Computed values

r2SCAN gives N3Nb2V4Zn3 (C2/c, monoclinic) a Nb 4d projected DOS at the Fermi level (states/eV per Nb atom) of 0.69, a V 3d projected DOS at the Fermi level (states/eV per V atom) of 0.93, a Zn 3d projected DOS at the Fermi level (states/eV per Zn atom) of 0.023 and a N 2p projected DOS at the Fermi level (states/eV per N atom) of 0.095.
r2SCAN gives AuLa6Rh3 (P21/m, monoclinic) a La 5d projected DOS at the Fermi level (states/eV per La atom) of 0.64, a La 4f projected DOS at the Fermi level (states/eV per La atom) of 0.061, a Rh 4d projected DOS at the Fermi level (states/eV per Rh atom) of 0.10 and an Au 5d projected DOS at the Fermi level (states/eV per Au atom) of 0.036.
r2SCAN predicts that Pd3Pt3Y2 (Pmmm, orthorhombic) has an Y 4d projected DOS at the Fermi level (states/eV per Y atom) of 0.31, a Pd 4d projected DOS at the Fermi level (states/eV per Pd atom) of 0.41 and a Pt 5d projected DOS at the Fermi level (states/eV per Pt atom) of 0.50.
r2SCAN gives Co7Ni5 (Pmm2, orthorhombic) a Co 3d projected DOS at the Fermi level (states/eV per Co atom) of 0.89 and a Ni 3d projected DOS at the Fermi level (states/eV per Ni atom) of 0.85.
r2SCAN gives Ga5HfNi2 (I4/mmm, tetragonal) a Hf 5d projected DOS at the Fermi level (states/eV per Hf atom) of 0.53, a Ni 3d projected DOS at the Fermi level (states/eV per Ni atom) of 0.45, a Ga 4s projected DOS at the Fermi level (states/eV per Ga atom) of 0.027 and a Ga 4p projected DOS at the Fermi level (states/eV per Ga atom) of 0.15.
r2SCAN predicts that NiCu (Pmmn) has a Ni 3d projected DOS at the Fermi level (states/eV per Ni atom) of 1.76 and a Cu 3d projected DOS at the Fermi level (states/eV per Cu atom) of 0.19.
r2SCAN gives AuMgPtZn (F-43m, cubic) a Pt 5d projected DOS at the Fermi level (states/eV per Pt atom) of 0.25, an Au 5d projected DOS at the Fermi level (states/eV per Au atom) of 0.067 and a Zn 3d projected DOS at the Fermi level (states/eV per Zn atom) of 0.006.
r2SCAN gives Al4Pd2Sc3 (C2/m, monoclinic) a Sc 3d projected DOS at the Fermi level (states/eV per Sc atom) of 0.69, a Pd 4d projected DOS at the Fermi level (states/eV per Pd atom) of 0.14 and an Al 3p projected DOS at the Fermi level (states/eV per Al atom) of 0.27.
r2SCAN+rVV10 gives PdTe4V (Cm, monoclinic) a Pd 4d projected DOS at the Fermi level (states/eV per Pd atom) of 0.37, a V 3d projected DOS at the Fermi level (states/eV per V atom) of 0.44, a Te 5s projected DOS at the Fermi level (states/eV per Te atom) of 0.018 and a Te 5p projected DOS at the Fermi level (states/eV per Te atom) of 0.37.
r2SCAN gives ZrFe4Pd (F-43m) a Zr 4d projected DOS at the Fermi level (states/eV per Zr atom) of 0.87, a Fe 3d projected DOS at the Fermi level (states/eV per Fe atom) of 0.79 and a Pd 4d projected DOS at the Fermi level (states/eV per Pd atom) of 0.45.
r2SCAN gives Al7Co2Mg3 (C2/c, monoclinic) a Co 3d projected DOS at the Fermi level (states/eV per Co atom) of 0.71 and an Al 3p projected DOS at the Fermi level (states/eV per Al atom) of 0.28.
r2SCAN+rVV10 gives BiIn2Zn (R3m, rhombohedral) a Zn 3d projected DOS at the Fermi level (states/eV per Zn atom) of 0.011, an In 5s projected DOS at the Fermi level (states/eV per In atom) of 0.14, an In 5p projected DOS at the Fermi level (states/eV per In atom) of 0.29, a Bi 6s projected DOS at the Fermi level (states/eV per Bi atom) of 0.029 and a Bi 6p projected DOS at the Fermi level (states/eV per Bi atom) of 0.43.
r2SCAN gives SrMgPd2In4 (Amm2) a Sr 4d projected DOS at the Fermi level (states/eV per Sr atom) of 0.25, a Pd 4d projected DOS at the Fermi level (states/eV per Pd atom) of 0.14, an In 5s projected DOS at the Fermi level (states/eV per In atom) of 0.044 and an In 5p projected DOS at the Fermi level (states/eV per In atom) of 0.32.
r2SCAN predicts that Al3GaNiY (Cmcm, orthorhombic) has an Y 4d projected DOS at the Fermi level (states/eV per Y atom) of 0.55, a Ni 3d projected DOS at the Fermi level (states/eV per Ni atom) of 0.26, a Ga 4s projected DOS at the Fermi level (states/eV per Ga atom) of 0.054, a Ga 4p projected DOS at the Fermi level (states/eV per Ga atom) of 0.28 and an Al 3p projected DOS at the Fermi level (states/eV per Al atom) of 0.21.
r2SCAN gives C2Nb4SZn (P-6m2, hexagonal) a Nb 4d projected DOS at the Fermi level (states/eV per Nb atom) of 0.80, a Zn 3d projected DOS at the Fermi level (states/eV per Zn atom) of 0.023, a C 2p projected DOS at the Fermi level (states/eV per C atom) of 0.085 and a S 3p projected DOS at the Fermi level (states/eV per S atom) of 0.12.
r2SCAN predicts that Co2Fe5Ni3 (C2/m, monoclinic) has a Fe 3d projected DOS at the Fermi level (states/eV per Fe atom) of 0.61, a Co 3d projected DOS at the Fermi level (states/eV per Co atom) of 0.24 and a Ni 3d projected DOS at the Fermi level (states/eV per Ni atom) of 0.43.